Simulation summary

formula & system & method & remark & overall energy of reaction per atom etched [eV] \\
\hline
fluorinated m-HfO₂(1̄11), F areal density 18.3 × 10¹⁴ cm⁻² & reaction Hf* + 4 F* + 2 NH3(g) → Hf vacancy + HfF4(NH3)2(g) at a top Hf atom (originally bonded to 6 F; already out on the surface, 6.3 Å from its lattice site), in a rebuilt form of the surface, 1.31 nm² cell & ωB97M-V//r²SCAN+rVV10 & not checked against measurements; the surface has many rebuilt forms, and lower ones may exist; the surface is metastable, as it has a lower form & 0.56 \\
amorphous HfOF2 & reaction Hf* + 4 F* + 4 Ga(NMe2)3(g) → Hf vacancy + Hf(NMe2)4(g) + 4 GaF(NMe2)2(g) at a top Hf atom (originally bonded to 6 F), 1.39 nm² cell & r²SCAN+rVV10 & this method missed its lab check on which materials etch; one site of one small amorphous model & 4.79 \\